{"compound": "pair of neutral Cs and Pt atoms in vacuum", "system": "ΔE = E_pair − ΣE_atom, lowest electronic state identified", "method": "scalar-relativistic LDA", "remark": "not checked against measurements", "potential energy of interaction with the atoms 0.4 Å apart [eV]": 8974.9, "potential energy of interaction with the atoms 0.45 Å apart [eV]": 6264.2, "potential energy of interaction with the atoms 0.5 Å apart [eV]": 4527.4, "potential energy of interaction with the atoms 0.6 Å apart [eV]": 2520.6, "potential energy of interaction with the atoms 0.7 Å apart [eV]": 1452.7, "potential energy of interaction with the atoms 0.8 Å apart [eV]": 871.4}
{"compound": "amorphous Al2SiO5", "system": "reaction Si-O + H2O → Si-OH + H-O of one molecule with one Si-O bond, at one 1.61 Å bond picked for a low transition state, with the attacked Si bonded to 4 O, and the leaving O to 1 Si and 1 Al at an angle of 122° to the bond", "method": "rev-vdW-DF2 on r²SCAN+rVV10 geometries", "remark": "the same calculation in r2SCAN+rVV10 missed its lab check on reaction energies; a learned potential made the glass; other bonds change too; the search is unsure in glasses with a metal; the attacked bond doesn't fully break", "reaction energy relative to the gas-phase molecule and the pristine glass (negative = exothermic) [eV]": -0.35}